Computed values

Crystal & Symmetry & System & Theory & Remark & Result & experimental value \\
\hline
zinc(II) oxide (ZnO) & Pnma & - & HSEsol & - & theoretical bandgap energy 2.44 eV & ZnO (wurtzite, P63mc): band gap 3.37 eV \\
V16SiC4 & C2/m & - & r2SCAN meta-GGA & - & unit-cell edge length a 10.30 Å; unit-cell edge length b 7.935 Å; c-axis lattice parameter 6.645 Å & - \\
IrSn$_{4}$(010) surface & Ccce & 23.0 Å film & vdW-DF-cx & doubtful: it includes the strain energy of another functional's geometry & surface energy γ 0.86 J/m2 & - \\
ordered MoSi$_{0.5}$Ge$_{1.5}$ & Cm & neutral germanium vacancy (next to 5 Ge and 5 Mo), 36-atom cell, from the pure elements & DFT (PBEsol) & - & defect formation energy 2.06 eV & - \\
Zn4Te3Se & R-3m & - & HSE06+D3 & - & CBM effective mass 0.20 m_e & - \\
A15 Nb$_{3}$Ir & - & - & DFT-LDA & - & electronic DOS in a window of about ±0.4 eV centered on the Fermi energy 0.781 states/eV per atom & - \\
Mg$_{5}$CuZn$_{4}$ & P4/mmm & neutral oxygen interstitial, 40-atom cell, from the pure elements & DFT-LDA & doubtful: it includes the strain energy of another functional's geometry & defect formation energy -3.44 eV & - \\
Mg$_{2}$InSbO$_{6}$ & R3 & bismuth substituting for antimony, 25% Bi & DFT (PBEsol) & - & theoretical largest spacing between adjacent energy levels near the Fermi level 1.851 eV; theoretical energy gap between occupied and unoccupied states 1.851 eV & - \\
CaScPt$_{2}$Ga$_{2}$ & P$\bar{3}$m1 & neutral platinum on the gallium site, 36-atom cell & MS-PBEl & - & electronic DOS in a window of about ±0.4 eV centered on the Fermi energy 0.554 states/eV per atom & - \\
NiHfAs2 & P4/nmm & - & PET-OMat-S (machine-learned potential) & - & C$_{44}$ 63.66 GPa; ν$_{H}$ 0.351; longitudinal sound velocity v$_{l}$ (polycrystalline) 4.345 km s⁻¹; polycrystalline transverse sound velocity 2.080 km s⁻¹; Debye temperature (elastic) 274.9 K & - \\
Ba2In2O5 & Ima2 & Ge substituting for In (6-fold site), 1 in 8 & DFT-LDA & doubtful: it includes the strain energy of another functional's geometry & ΔE$_{sub}$ 0.22 eV & - \\
InGa2P2Sb & Imm2 & (010) surface, 8.2 Å film & r2SCAN meta-GGA & - & VBM depth below vacuum 4.51 eV & - \\
NaCd$_{4}$As$_{3}$(11$\bar{2}$0) surface & R$\bar{3}$m & 8.9 Å film & r2SCAN meta-GGA & - & average nearest-neighbor distance 2.694 Å; extent of the slab's atomic coordinates along the surface normal 7.361 Å; shortest interatomic distance d$_{min}$ 2.575 Å & - \\
wolframite indium tantalate & - & lutetium substituting for tantalum, 1 in 4 & DD-PBE0 & - & theoretical largest spacing between adjacent energy levels near the Fermi level 3.353 eV; theoretical energy gap between occupied and unoccupied states 2.012 eV; net spin magnetic moment per cell 2 Bohr magnetons; maximum local spin moment 0.760 Bohr magnetons & - \\
MgCu$_{5}$ & F$\bar{4}$3m & - & AM05 & - & electronic DOS in a window of about ±0.4 eV centered on the Fermi energy 0.340 states/eV per atom & - \\
aluminum nitride (AlN) & Fm$\bar{3}$m & - & RS-DDH & - & theoretical largest spacing between adjacent energy levels near the Fermi level 6.518 eV; theoretical energy gap between occupied and unoccupied states 6.518 eV & AlN (adamantine, P63mc): band gap 6.2 eV (300 K) \\
PbSe$_{3}$ & Pnma & neutral lead vacancy, 32-atom cell & DFT-LDA & - & theoretical energy gap between occupied and unoccupied states 0.000 eV; theoretical largest spacing between adjacent energy levels near the Fermi level 0.244 eV & - \\
ordered Sn$_{0.125}$Ge$_{0.25}$Si$_{0.625}$ & I$\bar{4}$2m & neutral silicon on the germanium site, 32-atom cell & HSE06 hybrid DFT & - & theoretical largest spacing between adjacent energy levels near the Fermi level 1.072 eV; theoretical energy gap between occupied and unoccupied states 1.072 eV & - \\
Hf$_{2}$In$_{5}$(100) surface & P4/mbm & 10.2 Å film & r2SCAN meta-GGA & - & average nearest-neighbor distance 2.966 Å; extent of the slab's atomic coordinates along the surface normal 9.357 Å; shortest interatomic distance d$_{min}$ 2.828 Å & - \\
Pt$_{2}$PdGe$_{4}$(11$\bar{2}$0) surface & R$\bar{3}$m & 6.0 Å film & r2SCAN+SOC & - & electronic DOS in a window of about ±0.2 eV centered on the Fermi energy 0.456 states/eV per atom & - \\
Ca$_{6}$PdAu$_{5}$ & Cmmm & - & SevenNet-0 (machine-learned potential) & - & compression modulus 49 GPa & - \\
Mn$_{3}$Rh & - & (111)-cut slab, about 8 Å thick & BLYP & - & workfunction 4.38 eV & - \\
Ta2WVS8 & P-6m2 & Bi substituting for Ta, 1 in 6 & PBEsol+DMFT & - & largest local d moment surviving at long times in the paramagnet 0.584 Bohr magnetons; maximum short-time (τ = 0) d-shell moment 1.843 Bohr magnetons & - \\
rhombohedral chromium trichloride & R$\bar{3}$ & two-dimensional structure, 2 layers & HSE06 hybrid DFT & - & E$_{vac}$ − E$_{CBM}$ 4.51 eV & - \\
LaAg$_{2}$Al$_{2}$ & P4/nmm & - & DFT (PBEsol) & - & electronic DOS in a window of about ±0.2 eV centered on the Fermi energy 0.665 states/eV per atom; Hill shear modulus 31.75 GPa; VRH-averaged elastic modulus E 84.83 GPa; C$_{11}$ 130.8 GPa; C$_{12}$ 50.07 GPa; C$_{13}$ 76.93 GPa & - \\
Ru5Co & R32 & (10-10) surface, 6.6 Å film & DFT (PBEsol) & doubtful & workfunction 4.54 eV & - \\
Ba$_{2}$Se$_{3}$(110) surface & I4$_{1}$md & 8.6 Å film & r2SCAN meta-GGA & - & surface energy γ 0.40 J/m2 & - \\
Ti$_{2}$V$_{2}$SiC$_{2}$ & C2/m & - & DFT-LDA & - & electronic DOS in a window of about ±0.4 eV centered on the Fermi energy 0.654 states/eV per atom & - \\
Rh3PtAl4 & P4/mmm & (110) surface, 4.1 Å film & r2SCAN meta-GGA & - & average nearest-neighbor distance 2.556 Å; extent of the slab's atomic coordinates along the surface normal 2.122 Å; shortest interatomic distance d$_{min}$ 2.545 Å & - \\
Ru$_{4}$RhNi(11$\bar{2}$0) surface & P3m1 & 6.7 Å film & r2SCAN+rVV10 & doubtful: it includes the strain energy of another functional's geometry & surface energy γ 3.57 J/m2 & - \\
Ca2Pd3Si & R-3m & neutral Ca vacancy, 24-atom cell, from the pure elements & r2SCAN meta-GGA & - & defect formation energy 1.30 eV & - \\
SrPtAuAl$_{5}$ & Imm2 & - & HSE06 hybrid DFT & - & theoretical bandgap energy 0.00 eV & - \\